Within HSE06 at r2SCAN's lattice, a pair made of a substitutional O impurity at the C site and a substitutional B impurity at the C site in 4H-SiC in P63mc (4H structure, net charge +1, Cs-symmetric geometry) is found to have a mean distance from B to 3 Si neighbours (for the defect's B) of 1.889 Å and a mean distance from O to 3 Si neighbours (for the defect's O) of 1.916 Å.
A pair made of a substitutional Pt atom and a substitutional B atom in diamond cubic Si in Fd-3m (net charge 0, Cs with pseudo-C3v symmetry) was studied in r2SCAN, where its mean distance from B to 3 Si neighbours (for the defect's B, 64-site cell, one k-point) equals 2.089 Å and its net spin moment equals 1 μB.